Simulation summary

crystal, case, functional, remark, segregation energy from the film's middle (negative if favorable) [eV per Hf]
Pca2_1 ZrO₂ (001) slab in vacuum (6 cation layers), "polar axis c, 1×2 cell, with 2 × (OH⁻ added on the positive face and H⁺ added on the negative face), doped with 1 Hf for Zr per 53 Å² cell, dopants in the outermost cation layer at the polarization's positive face", LDA on r2SCAN+rVV10 geometries, the same calculation in r2SCAN+rVV10 missed its lab check, 0.003